Calculated properties

Crystal; Symmetry; Theory; Bulk modulus B_0 [GPa]
ZnMnS2; P3m1; r2SCAN+rVV10; 71
LaAgAl2; No. 166; r²SCAN; 78
Cu2CdSiSe2S2; No. 5; r²SCAN; 74
LiAg4In3; No. 2; r²SCAN; 70
Na4SiO4; No. 2; r2SCAN+rVV10; 67
Hf6Rh7Al16; Fm-3m; r²SCAN; 158
Mn15Ni16Sn; No. 225; r²SCAN; 148
Mg15Hf48FeN16; No. 42; r²SCAN; 124